DFT results

Formula; Space group; System; Theory; Remark; Result
monoclinic Cd₃PCl₃; Pm; -; DFT-PBEsol; -; lowest zone-center optical phonon frequency (negative if imaginary) 30.93 cm^-1
Ti2FeIr2PdTl2; P-4m2; -; PBEsol+SOC; -; DOS within ~0.2 eV of E_F 0.467 states/eV per atom
cubic HfMnRhFe; F-43m; -; DFT-PBEsol; -; "DOS within ~0.2 eV of E_F 0.660 states/eV per atom; average electron speed at the Fermi level 2.302 10⁵ m/s; spin polarization ratio near the Fermi energy 50.25 %; largest single-site spin moment (m_max) 3.136 μ_B"
hexagonal close-packed magnesium; -; (0001) biaxial strain, ε_∥ = +3%, ε_⊥ = 0; TPSS; doubtful; "DOS within ~0.2 eV of E_F 0.402 states/eV per atom; strain energy 10.49 meV atom⁻¹"
coesite (SiO2); C2/c; -; DFT (r2SCAN); -; hole eff. mass (directional harmonic avg.) 3.488 m_e
monoclinic TiNbGe₂Si₂; C2; ε = -2.4% along [010], all other strain components zero; DFT (r2SCAN); -; "average nearest-neighbor distance 2.579 angstrom; shortest Ti–neighbor distance in the first coordination shell 2.601 angstrom; d_max from Ti to its first coordination shell 3.270 angstrom"
trigonal Sr₃PbSn₂O₉; P-3m1; -; DFT (r2SCAN); -; median optical excitation energy 8.218 eV
Y4Li2InGa; R-3m; -; PET-OMat-S (machine-learned potential); -; formation energy -0.33 eV/atom
tetragonal Sr₂Pd₃AuBi₄; P-4m2; -; hybrid DFT (HSE06); -; calculated band gap E_g 0.00 eV
cubic MoNi₇; Fm-3m; -; DFT-PBEsol; doubtful; largest single-site spin moment (m_max) 0.553 μ_B
rhombohedral SbSe₂; R-3m; -; r2SCAN+D3(BJ); -; calculated band gap E_g 0.00 eV
trigonal PtCu₃Al₆; P3m1; -; DFT (LDA); doubtful: it includes the strain energy of another functional's geometry; formation energy -0.40 eV/atom